* YBi2Cu2O4Se2 (I4/mmm, no. 139): r2SCAN+rVV10 average linear thermal expansion coefficient at 300 K 12.4 ppm/K, linear thermal expansivity α averaged over the range 300–1000 K 13.2 ppm/K, fully quasi-harmonic thermal expansion coefficient at 300 K 13.2 ppm/K, Gruneisen constant at 300 K 1.18, thermal pressure coefficient at 300 K 2.6 MPa/K, ZPE-induced relative change in equilibrium volume 0.56 % of volume
* In2TiO5 (Pnma, no. 62): DFT-r2SCAN average linear thermal expansion coefficient at 300 K 6.5 ppm/K, linear thermal expansivity α averaged over the range 300–1000 K 7.8 ppm/K, fully quasi-harmonic thermal expansion coefficient at 300 K 6.7 ppm/K, Gruneisen constant at 300 K 1.27, thermal pressure coefficient at 300 K 3.4 MPa/K, ZPE-induced relative change in equilibrium volume 0.66 % of volume